{"formula": "amorphous HfO2 with 6.7 F per nm²", "case": "reaction Hf* + 4 F* + pyridine(g) → Hf vacancy + HfF4(py)(g) (py = pyridine) at a top Hf atom (originally bonded to 5 F and 1 O), 1.19 nm² cell", "xc": "HSE06-D3(BJ)//r2SCAN+rVV10", "remark": "not checked against measurements; one patch of a glass that a learned potential made; the surface is metastable, as it has a lower form", "ΔE_overall per atom removed [eV]": 2.86}